Calculated properties

HSE06 hybrid DFT gives β-magnesium molybdate [C2/m] a lattice thermal conductivity along a at 300 K by the Boltzmann equation in HSE06 of 2.61 W/(m K), a lattice thermal conductivity along b at 300 K by the Boltzmann equation in HSE06 of 2.12 W/(m K), a lattice thermal conductivity along c at 300 K by the Boltzmann equation in HSE06 of 2.40 W/(m K), a free path beyond which half of the heat is carried at 300 K by the Boltzmann equation in HSE06 of 19.0 nm, a mean lattice thermal conductivity with one isotope of each element at 300 K by the Boltzmann equation in HSE06 of 2.37 W/(m K) and a share of the heat-carrying phonons' scattering that is by four-phonon collisions at 300 K by the Boltzmann equation in HSE06 of 23.7 %.
HSE06 hybrid DFT predicts that BaZrN2 [P4/nmm] has a lattice thermal conductivity along a at 300 K by the Boltzmann equation in HSE06 of 5.67 W/(m K), a lattice thermal conductivity along b at 300 K by the Boltzmann equation in HSE06 of 5.67 W/(m K), a lattice thermal conductivity along c at 300 K by the Boltzmann equation in HSE06 of 2.92 W/(m K), a free path beyond which half of the heat is carried at 300 K by the Boltzmann equation in HSE06 of 6.5 nm, a mean lattice thermal conductivity with one isotope of each element at 300 K by the Boltzmann equation in HSE06 of 4.78 W/(m K) and a share of the heat-carrying phonons' scattering that is by four-phonon collisions at 300 K by the Boltzmann equation in HSE06 of 12.8 %.
HSE06 hybrid DFT gives Mg2NiTa2O8 [C2/c] (remark: without scattering by spins) a lattice thermal conductivity along a at 300 K by the Boltzmann equation in HSE06 of 4.23 W/(m K), a lattice thermal conductivity along b at 300 K by the Boltzmann equation in HSE06 of 4.48 W/(m K), a lattice thermal conductivity along c at 300 K by the Boltzmann equation in HSE06 of 5.84 W/(m K), a mean lattice thermal conductivity with one isotope of each element at 300 K by the Boltzmann equation in HSE06 of 4.87 W/(m K) and a lattice thermal conductivity in its best direction at 300 K by the Boltzmann equation in HSE06 of 5.92 W/(m K).
HSE06 hybrid DFT predicts that ScGa(BO3)2 [R-3] has a lattice thermal conductivity along a at 300 K by the Boltzmann equation in HSE06 of 14.53 W/(m K), a lattice thermal conductivity along b at 300 K by the Boltzmann equation in HSE06 of 14.53 W/(m K), a lattice thermal conductivity along c at 300 K by the Boltzmann equation in HSE06 of 12.27 W/(m K), a free path beyond which half of the heat is carried at 300 K by the Boltzmann equation in HSE06 of 37.8 nm, a mean lattice thermal conductivity with one isotope of each element at 300 K by the Boltzmann equation in HSE06 of 13.99 W/(m K) and a share of the heat-carrying phonons' scattering that is by four-phonon collisions at 300 K by the Boltzmann equation in HSE06 of 3.0 %.